First-principles data

La4Lu2IrTe2 (Amm2) was studied in PBEsol, where its bulk elastic modulus equals 58 GPa.
Within PET-OMat-S (machine-learned potential), NiCu2Co2 (C2/m) is found to have a bulk elastic modulus of 172 GPa.
Within PET-OMat-S (machine-learned potential), Cu2NiFe (P4mm) is found to have a bulk elastic modulus of 151 GPa.
AlGa2N2As (Imm2) was studied in MACE-MPA-0 (machine-learned potential) (remark: doubtful: it relaxed to a cell whose proportions differ from the given one's by over 8%), where its bulk elastic modulus equals 98 GPa.
TlK2Cl3 (Immm) was studied in r²SCAN, where its bulk elastic modulus equals 20 GPa.
Within r²SCAN, PdZnIr2La2 (C2/m) is found to have a bulk elastic modulus of 131 GPa.
MoTiV2O8 (Immm) was studied in PBEsol, where its bulk elastic modulus equals 240 GPa.
Within PBEsol, BaSr2Pd (Cmcm) is found to have a bulk elastic modulus of 18 GPa.